Calculated properties

- BaLaTi2O5 (barium lanthanum titanium oxide) (P4/mmm), calcium-on-barium substitution (Ca_Ba), 1-in-4 replacement: PBEsol density of states N(E) averaged over approximately E_F ± 0.4 eV 0.353 states/eV per atom
- rock salt SnSe, nitrogen-on-selenium substitution (N_Se), 1-in-16 replacement: SOGGA (remark: doubtful) substitution energy E_sub 2.16 eV
- ScSb3Se4Te2 (Pm): PET-OMat-S+D3(BJ) (machine-learned potential) incompressibility 34 GPa
- TiSiO4 (F-43m), niobium-on-titanium substitution (Nb_Ti), 1-in-4 replacement: PBEsol+U net spin magnetic moment per cell 1 Bohr magnetons, largest on-site spin moment 0.524 Bohr magnetons